Computed values

Within DFT-r2SCAN, Ag₂Ta₄O₁₁ (#15) is found to have a shear modulus of elasticity of 70 GPa and an E of 186 GPa.

Hf₅Ge₃B (#193) was studied in DFT-PBEsol, where its shear modulus of elasticity equals 104 GPa and its E equals 255 GPa.

Within DFT-r2SCAN, NaScSi₂O₆ (#15) is found to have a shear modulus of elasticity of 64 GPa and an E of 162 GPa.

Y₄Ni₁₇Ru₃ (#189) was studied in DFT-r2SCAN, where its shear modulus of elasticity equals 77 GPa and its E equals 199 GPa.

Within DFT-PBEsol, Nb₄N₅ (#87) is found to have a shear modulus of elasticity of 175 GPa and an E of 439 GPa.

Within DFT-r2SCAN, Fe2CoNiPt2 (Fdd2) is found to have a shear modulus of elasticity of 70 GPa and an E of 189 GPa.

DyPaO₄ (#88) was studied in DFT-r2SCAN, where its shear modulus of elasticity equals 93 GPa and its E equals 242 GPa.

Within DFT-r2SCAN, Ga2N (R3m) is found to have a shear modulus of elasticity of 62 GPa and an E of 158 GPa.